Simulation summary

Compound	System	Theory	Remark	Reaction energy (final less initial state) [eV]
regular In-O bond near the boundary between an amorphous SiO₂ layer and its amorphous InGaZnO₄ underlayer (model 2)	0.4 Å into the amorphous SiO2 from interface 1, total charge 0, reaction: among the atoms of In-O + HCl, a step that breaks In-O, In-O and In-O and forms In-O, In-O, In-Cl and Zn-O	r²SCAN	one path at one site in one model; an end point may not be fully relaxed; may include a change elsewhere in the stack; not checked against measurements	0.03